Calculated properties

compound; method; remark; reaction energy (each species adsorbed separately) [eV]
cleavage of hydrogen from surface-bound SiH2F, with SiHF and H both staying adsorbed, on Mo5Si3(110) terminated by silicon; RPBE//rev-vdW-DF2; not checked against measurements; -0.01
reaction Nb(CH3)2* + H* → Nb(CH3)* + CH4* on Si-terminated NbSi2(10-12); r2SCAN+rVV10//rev-vdW-DF2; "this method puts whole depositions too far uphill; a bond is so stretched that an adsorbate may be little more than its pieces"; 0.06